Computed values

InGaZnO4 in the amorphous state, O atom (bonded to 2 In, 1 Ga and 1 Zn; 2.57 Å from the defect) at an O vacancy holding two H (charge +2; as one H on metal and a hydroxyl; the missing O was bonded to 3 In and 1 Zn; nearest metals Zn at 1.7 Å, In at 2.2 Å, In at 2.3 Å, In at 2.5 Å and Zn at 3.0 Å) | r²SCAN (remark: not checked against measurements; a learned potential made the glass; without the cell's charged background, about 0.2 eV higher per unit of positive charge; with the core hole its sign may differ) | O 1s BE shift (initial state only) vs. mean O BE of the defect-free film 0.50 eV | initial-state O 1s core-level shift (CLS) from the same atom's binding energy in the pristine structure 0.58 eV